trigonal S₂SeZn₃ (P3m1), Bi incorporated on the Se sublattice (site 1 of 2), 1 of 8 replaced by DFT (LDA) (remark: doubtful: it includes the strain energy of another functional's geometry) => substitution energy E_sub 3.05 eV
Sn5Ge (P1), In substituting for Sn (site 8 of 10), 1 in 20 by DFT-PBE (remark: doubtful: it includes the strain energy of another functional's geometry) => substitution energy E_sub 0.30 eV